DFT results

crystal; space group; system; theory; remark; result
Ag₃CuAl₂; -; (110)-cut slab, roughly 9 angstroms thick, using the ordered phase's crystallographic axes, outermost silver atoms replaced by iridium; hybrid DFT (HSE06); -; workfunction 4.66 eV
WPt₆Ni; P4/mmm; -; DFT (PBEsol); doubtful; net magnetic moment μ 0.11 Bohr magnetons per atom
LaRh₆In₅ (010) surface; Cmmm; 20.4 Å thick layer; HISS; -; near-Fermi-level density of states (DOS, window half-width ≈ 0.2 eV) 0.339 states/eV per atom
hexagonal RhB (101̄0) surface; -; 11.6 Å thick layer; DFT-LDA; doubtful: it includes the strain energy of another functional's geometry; surface energy σ 2.90 J/m²
Cu₆AuSn; P6̄m2; -; mBEEF; -; near-Fermi-level density of states (DOS, window half-width ≈ 0.4 eV) 0.297 states/eV per atom
Sc₃NiGa₃Ge₂; P6̄2m; -; DFT (PBEsol); -; ΔHf -0.75 eV per atom
MnZnFe4O8; F-43m; Ni substituting for Fe, 1 in 8; DFT (PBEsol); doubtful; "near-Fermi-level density of states (DOS, window half-width ≈ 0.4 eV) 0.661 states/eV per atom; near-EF spin polarization -83.09 %; net μ_spin per cell 16 μB; largest local spin magnetic moment μ_spin 3.588 μB"
Pt₂AgGa₂ (101) surface; P4/mbm; 10.5 Å thick layer; HISS; -; near-Fermi-level density of states (DOS, window half-width ≈ 0.2 eV) 0.264 states/eV per atom
antiperovskite PdCu₃N; -; -; DFT (PBEsol); -; near-Fermi-level density of states (DOS, window half-width ≈ 0.4 eV) 0.126 states/eV per atom
Ba₂Sc₂O₅; Pbam; point defect Se_O (site 2 of 3), substituted fraction x = 1/20; MACE-MPA-0 (machine-learned potential); -; energy of substitution 4.18 eV
In4Ga3Sb7; I-4m2; neutral Ga interstitial, 28-atom cell, from the pure elements; DFT (r2SCAN); -; defect formation enthalpy ΔHf 1.93 eV
SrAsH; P21/m; (110) surface, 12.6 Å film; HISS; doubtful: it includes the strain energy of another functional's geometry; surface energy σ 0.33 J/m²
Y₅ZrSb₆; C2/m; point defect V_Y⁰ (site 1 of 3), periodic cell with 36 atoms; DFT (r2SCAN); -; near-Fermi-level density of states (DOS, window half-width ≈ 0.4 eV) 0.200 states/eV per atom
BaYIn₂; P4/mmm; point defect Ca_Ba, substituted fraction x = 1/8; r2SCAN+SOC; -; near-Fermi-level density of states (DOS, window half-width ≈ 0.4 eV) 0.604 states/eV per atom
C40 CrSi2; P6222; Cu substituting for Si, 1 in 18; rev-vdW-DF2; doubtful: it includes the strain energy of another functional's geometry; energy of substitution 0.88 eV
SnGeSi₈; P1; -; hybrid DFT (HSE06); -; "calculated maximum gap around the Fermi energy 0.833 eV; calculated energy gap between occupied and unoccupied states 0.833 eV"